compound; symmetry; method; result
Cs2KAu3Bi2; R-3m; r2SCAN+rVV10; "effective mass of electrons in the (001) plane 0.33 m_e; electron effective mass along c 1.9 m_e"
tetragonal C12H36Cl2MoP4; I-42m, no. 121; r2SCAN+rVV10; "effective mass of electrons in the (001) plane 7.7 m_e; electron effective mass along c 5.5 m_e"
orthorhombic RbTaTeO6; Imma, no. 74; r2SCAN; "electron effective mass along c 0.49 m_e; electron mass parallel to the a-axis 0.65 m_e; m_e* along b 1.2 m_e"
hexagonal yttrium gold sulfide (YAuS2); P63/mmc, no. 194; r2SCAN+rVV10; "effective mass of electrons in the (001) plane 0.86 m_e; electron effective mass along c 0.35 m_e"
C15H10N4; P-1; r2SCAN+rVV10; "m_e* at 8° from b 4.3 m_e; m_e* at 3° from [1−11] 12 m_e"
orthorhombic potassium silver copper chloride (KAgCu2Cl4); I222, no. 23; r2SCAN+rVV10; "electron mass parallel to the a-axis 0.43 m_e; m_e* along b 0.64 m_e; electron effective mass along c 0.68 m_e"
monoclinic sodium protactinium tantalum nitride (Na3Pa2TaN6); C2/m, no. 12; r2SCAN; "effective electron mass at 9° to the a* axis 0.83 m_e; m_e* along b 0.89 m_e; effective electron mass at 9° to the c direction 10 m_e"
NaErO2; C2/c; r2SCAN; "electron m* at 9° relative to the a–b plane normal 0.38 m_e; electron effective mass along a direction 9° from [100] 0.44 m_e; m_e* along b 0.46 m_e"
triclinic (H3O)C2O2Cl2F·5H2O; P-1, no. 2; r2SCAN+rVV10; "effective electron mass at 8° to the c direction 3.6 m_e; effective electron mass at 21° to the a* axis 11 m_e; effective electron mass at 6° to the b* axis 32 m_e"
triclinic C19H20Ru; P-1, no. 2; r2SCAN+rVV10; "electron effective mass along a direction 2° from [100] 4.3 m_e; effective electron mass at 8° to the b* axis 14 m_e; effective electron mass at 9° to the c direction 46 m_e"
K2Sn2Ge2O7; P-3m1; r2SCAN; "effective mass of electrons in the (001) plane 0.48 m_e; electron effective mass along c 1.1 m_e"
CsBiP2S6; P21; r2SCAN+rVV10; "m_e* along b 2.7 m_e; electron effective mass perpendicular to the bc plane 10 m_e; electron effective mass along c 39 m_e"
monoclinic C12H12N2S2; P21, no. 4; r2SCAN+rVV10; "electron effective mass along a direction 4° from [100] 5.7 m_e; electron m* at 4° relative to the a–b plane normal 9.8 m_e; m_e* along b 11 m_e"
tetragonal PdCr(NH3)4O4; I41/amd, no. 141; r2SCAN+rVV10; "effective mass of electrons in the (001) plane 9.4 m_e; electron effective mass along c 21 m_e"
rhombohedral mercury tin iodide (HgSn2I4); R-3m, no. 166; r2SCAN+rVV10; "effective mass of electrons in the (001) plane 0.26 m_e; electron effective mass along c 0.92 m_e"
In2Sn3S7; P21/m; r2SCAN; "m_e* at 2° from [10−1] 0.51 m_e; m_e* along b 0.60 m_e; m_e* at 10° from [101] 1.2 m_e"
trigonal cadmium manganese telluride (Cd2MnTe3); P3m1, no. 156; r2SCAN+rVV10; "effective mass of electrons in the (001) plane 0.15 m_e; electron effective mass along c 0.23 m_e"
triclinic CuC2O2N2H10Cl2; P-1, no. 2; r2SCAN+rVV10; "electron effective mass along a direction 14° from [100] 11 m_e; m_e* at 13° from b 39 m_e"
SrAlSiH; P3m1; r2SCAN; "effective mass of electrons in the (001) plane 0.25 m_e; electron effective mass along c 1.6 m_e"
Ba3P2O; Pbam; r2SCAN+rVV10; "electron effective mass along c 0.61 m_e; m_e* along b 1.5 m_e; electron mass parallel to the a-axis 3.0 m_e"
monoclinic cesium lithium manganese chloride (Cs2LiMnCl6); C2/m, no. 12; r2SCAN+U+rVV10; "m_e* along b 1.5 m_e; electron effective mass along a direction 3° from [100] 17 m_e; electron m* at 3° relative to the a–b plane normal 24 m_e"
trigonal copper gallium chromium oxide (Cu2GaCrO4); P-3m1, no. 164; r2SCAN+U; "effective mass of electrons in the (001) plane 0.64 m_e; electron effective mass along c 0.62 m_e"
NaCu(SO4)F; C2/c; r2SCAN; "effective electron mass at 2° to the c direction 16 m_e; m_e* along b 49 m_e"
ZnMn2(PO4)2; C2/c; r2SCAN+U; "m_e* along b 0.46 m_e; conduction-band effective mass normal to that direction 0.49 m_e"
rhombohedral CsLi2SbI6; R-3, no. 148; r2SCAN+rVV10; "effective mass of electrons in the (001) plane 2.6 m_e; electron effective mass along c 2.6 m_e"
monoclinic sodium lithium thorium selenide (NaLi3Th2Se6); C2/m, no. 12; r2SCAN; "electron effective mass along c 0.53 m_e; m_e* along b 0.61 m_e; electron effective mass perpendicular to the bc plane 15 m_e"
monoclinic CH3NH3SnI3; Pm, no. 6; r2SCAN+rVV10; "electron effective mass along a direction 3° from [100] 0.12 m_e; m_e* along b 0.31 m_e; electron m* at 3° relative to the a–b plane normal 0.58 m_e"
monoclinic LaNiPoO6; C2, no. 5; r2SCAN+U; "m_e* at 5° from [101] 1.9 m_e; m_e* along b 6.8 m_e; m_e* at 6° from [10−1] 7.0 m_e"
tetragonal NdCuOTe; P4/nmm, no. 129; r2SCAN; "effective mass of electrons in the (001) plane 1.1 m_e; electron effective mass along c 0.65 m_e"
NaLi2CoH6; P-3m1; r2SCAN; "effective mass of electrons in the (001) plane 0.65 m_e; electron effective mass along c 0.84 m_e"
triclinic C16H14N2O; P-1, no. 2; r2SCAN+rVV10; "m_e* at 22° from [1−10] 2.5 m_e; m_e* at 6° from [01−1] 4.8 m_e; m_e* at 13° from [111] 12 m_e"
Rb2MnI5; I4mm; r2SCAN+U+rVV10; "effective mass of electrons in the (001) plane 0.48 m_e; electron effective mass along c 9.3 m_e"